ZnSiN2 (010)/BeSe (100) interface
functional: r²SCAN+rVV10
work of separation: 2.18 J m⁻²
minimum distance across the interface d_min: 1.59 angstrom
dipole-induced potential shift at the interface: 0.20 eV

cubic GaN (110)/CdTe (110) interface
functional: r²SCAN+rVV10
work of separation: 0.89 J m⁻²
minimum distance across the interface d_min: 2.26 angstrom
dipole-induced potential shift at the interface: 0.17 eV